{"formula": "trirutile-type nickel tantalate", "xc": "r2SCAN+U", "net magnetization [μB/atom]": 0.00}
{"formula": "orthorhombic TlAgCd2Te4", "sg": "Pmn21", "xc": "r2SCAN+rVV10", "net magnetization [μB/atom]": 0.00}
{"formula": "tetragonal Zr2Co", "sg": "I4/mcm", "xc": "DFT-r2SCAN", "net magnetization [μB/atom]": 0.00}
{"formula": "tetragonal YIn4O6", "sg": "I4/mmm", "xc": "DFT-r2SCAN", "net magnetization [μB/atom]": 0.00}
{"formula": "orthorhombic CaC7", "sg": "Cmmm", "xc": "DFT-r2SCAN", "net magnetization [μB/atom]": 0.00}
{"formula": "orthorhombic TcI3 (technetium triiodide)", "sg": "Pmmn", "xc": "r2SCAN+rVV10", "net magnetization [μB/atom]": 0.00}
{"formula": "orthorhombic HfZrAl5Si", "sg": "Imm2", "xc": "DFT-r2SCAN", "net magnetization [μB/atom]": 0.00}
{"formula": "cubic MoSCl", "sg": "F-43m", "xc": "r2SCAN+rVV10", "net magnetization [μB/atom]": 0.00}
{"formula": "In2Se3", "sg": "Cm", "xc": "r2SCAN+rVV10", "net magnetization [μB/atom]": 0.00}
{"formula": "orthorhombic Li3Sc2Ni2Zn3Sb5", "sg": "Imm2", "xc": "DFT-r2SCAN", "net magnetization [μB/atom]": 0.00}
{"formula": "hexagonal AlN (aluminum nitride)", "sg": "P6cc", "xc": "HSEsol", "net magnetization [μB/atom]": 0.00}
{"formula": "cubic LuZrCo4", "sg": "F-43m", "xc": "DFT-PBEsol", "net magnetization [μB/atom]": 0.00}
{"formula": "LaCuZn12", "sg": "Fm-3c", "xc": "DFT-r2SCAN", "net magnetization [μB/atom]": 0.00}
{"formula": "hexagonal Ni3ZnGaGe", "sg": "P-6m2", "xc": "DFT-r2SCAN", "net magnetization [μB/atom]": 0.00}
{"formula": "monoclinic SrSnV2WO11", "sg": "Cc", "xc": "DFT-r2SCAN", "net magnetization [μB/atom]": 0.00}
{"formula": "Sr3W2O3N4", "sg": "Fmm2", "xc": "rev-vdW-DF2", "net magnetization [μB/atom]": 0.00}
{"formula": "orthorhombic YGaGe", "sg": "Cmcm", "xc": "DFT-r2SCAN", "net magnetization [μB/atom]": 0.00}
{"formula": "monoclinic NiCrO2", "sg": "C2/m", "xc": "DFT-r2SCAN", "net magnetization [μB/atom]": 0.00}
{"formula": "tetragonal MnOsAl3", "sg": "P4/mmm", "xc": "DFT-r2SCAN", "net magnetization [μB/atom]": 0.58}
{"formula": "Cs3InSbAs", "sg": "Ima2", "xc": "r2SCAN+rVV10", "net magnetization [μB/atom]": 0.00}
{"formula": "pyrite-type iridium oxide", "xc": "DFT-r2SCAN", "net magnetization [μB/atom]": 0.21}
{"formula": "hexagonal TaAlB4", "sg": "P6/mmm", "xc": "r2SCAN+rVV10", "net magnetization [μB/atom]": 0.00}
{"formula": "orthorhombic CaVO3", "sg": "Pnma", "xc": "r2SCAN+U", "remark": "the magnetic order is undecided", "net magnetization [μB/atom]": 0.20}
{"formula": "rhombohedral Hf2ZrB4N", "sg": "R-3m", "xc": "DFT-r2SCAN", "net magnetization [μB/atom]": 0.00}